DFT results

Mo(110)-(2×1) with 0.5 ML of O in threefold hollow sites, C atom (bonded to 2 H and C, and to 3 Mo of the surface) of intact adsorbed C2H4, surface concentration Γ = 0.89 nm⁻²; r2SCAN+rVV10 (remark: a bond of the surface opens); shortest bond length C-H: 1.09 Å; longest bond length C-H: 1.11 Å; bond length C-C: 1.50 Å; shortest bond length C-Mo (to the surface): 2.40 Å; longest bond length C-Mo (to the surface): 2.55 Å; height above the adsorbate-free surface's top heavy atom: 0.8 Å
vitreous InGaZnO4, reaction Zn-O + H2O → Zn-OH + H-O of one molecule with one Zn-O bond, for one 1.97 Å Zn–O bond chosen for a low-energy transition state, attacked Zn bonded to 4 O, leaving O bonded to 2 Zn and 2 In at 84°, 113° and 166° to that bond; transition-state theory on r2SCAN+rVV10 (remark: not checked against measurements; a learned potential made the glass; other bonds change too; includes the molecule's move from another atom, where it may react more easily; the attacked bond doesn't fully break; no tunnelling or back reaction); log10 of the prefactor in s⁻¹ (including the zero-point term, 25 °C): 14.0; log10 of the prefactor in s⁻¹ (including the zero-point term, 400 °C): 13.3; log10 of the prefactor in s⁻¹ (including the zero-point term, 900 °C): 13.1
amorphous In-Zn mixed oxide with a molar In-to-Zn ratio of 1:3, O atom (bonded to 2 In and 2 Zn; 3.12 Å from the defect) at an O vacancy holding one H (charge +1; as H on metal; the missing O was bonded to 1 In and 3 Zn; nearest metals In at 1.9 Å, Zn at 2.0 Å, Zn at 2.0 Å, Zn at 2.3 Å and Zn at 3.4 Å); r2SCAN (remark: such values missed their lab check; a learned potential made the glass; includes a lasting rearrangement of the glass; the sign means little, as η is near 1); quadrupole coupling C_Q of ¹⁷O: -1.74 MHz; field-gradient asymmetry η: 0.90
L12 Al3Sc, substitutional Mn impurity at the Sc site; PBEsol (remark: not checked against measurements); change in formation energy at a hydrostatic volume change of -1.5%: -74 meV; change in formation energy at a hydrostatic volume change of +1.5%: 70 meV; change in formation energy at -2% biaxial strain in the (001) plane: -182 meV; change in formation energy at +2% biaxial strain in the (001) plane: 121 meV; change in formation energy at -1% strain under uniaxial stress along [100]: -35 meV; change in formation energy at +1% strain under uniaxial stress along [100]: 27 meV
hcp Ru(0001) / D022 Al3Hf(112) junction, lower crystal first, 14:3 ratio of surface cells, max. strain 2.9%, 25° between close-packed directions of adjacent crystals; RPBE (remark: the same calculation in r2SCAN missed its lab check; an idealized interface); work of adhesion (between the lower Ru and the upper Al3Hf): 3.44 J/m²
otherwise bare anatase TiO2(101) slab carrying 3.4 adsorbed HF per nm², reaction HF(g) → HF(surface, split or whole), surface unit cell of 1.16 nm²; HSE06//r2SCAN+rVV10 (remark: not checked against measurements; a rebuilt layer, which a real surface needn't reach); mean reaction energy (from zero up to this coverage): -1.13 eV; mean reaction energy (from 2.6 per nm² up to this coverage): -1.10 eV
gaseous B(PH3), name: (phosphine)boron; binary-encounter-Bethe (BEB) theory on Hartree-Fock orbitals with an ωB97M-V threshold (remark: not checked against measurements; a ground state's spin is unsure); peak total electron-impact ionization cross section: 7.56 Å²; electron energy at the peak of the ionization cross section: 56 eV
(101) surface of α-cristobalite SiO2 with 4.9 Q³ silanols/nm², band of the bend of OH bonded to Hf and Si (mixed with the wag of NH2 bonded to Hf and N; 2 modes per cell) at the reacting site after the step O-HfCl3* + N2H4 → O-HfCl2(NHNH2)* + HCl (earlier: HfCl4 binds at O-H and loses Cl as HCl), 1.6 nm² supercell; PBEsol (remark: not checked against measurements; the product may have lower forms); infrared intensity (per cell, field normal to the surface): 330 km/mol
a-InGaZnO (In:Ga:Zn = 1:3:6), H atom (neighbours Ga at 1.69 Å (which has 3 O), Zn at 1.73 Å (2 O); nearest O at 2.72 and 2.74 Å) at an O vacancy holding one H (charge 0; as H on metal; the missing O was bonded to 1 Ga and 3 Zn; nearest metals Zn at 1.8 Å, Ga at 1.9 Å, Zn at 2.2 Å, Zn at 2.7 Å and Zn at 3.5 Å); r2SCAN (remark: a learned potential made the glass; it may ionize in a larger cell; this form is never the stable one in HSE06); net s spin on the atom (in its PAW sphere): 0.016 electrons
4H-SiC, interstitial Ni atom, 4H structure with 1e20 cm⁻³ charge-neutral defects, mean over crystal directions; PBEsol (partly with r2SCAN force constants) + T-matrix and Boltzmann transport (remark: the same calculation in r2SCAN missed its lab check; from a small supercell, whose images affect the defect strongly); reduction of the lattice thermal conductivity at 300 K: 57 %; added thermal resistivity at 300 K: 3.1 m K/kW
GaAs in F-43m, stretched along [111] with all other stress components relaxed to a constant 4 GPa hydrostatic pressure, stress and strain in excess of their hydrostatic values; r2SCAN; transverse strain (perpendicular to the load and to [1-10], at 1% tensile strain): -0.2 %; transverse strain (perpendicular to the load and to [1-10], at 2.5% tensile strain): -0.5 %; transverse strain (perpendicular to the load and to [1-10], at 5% tensile strain): -0.9 %; transverse strain (perpendicular to the load and to [1-10], at 7.5% tensile strain): -1.3 %; transverse strain (perpendicular to the load and to [1-10], at 10% tensile strain): -1.6 %; transverse strain (perpendicular to the load and to [1-10], at 12.5% tensile strain): -1.8 %
gas-phase dissociation AlH3(NHMe2)⁺ → AlH2(NHMe2) + H⁺; ωB97M-V//ωB97X-D3(BJ) (remark: not checked against measurements); dissociation energy at 0 K: 8.61 eV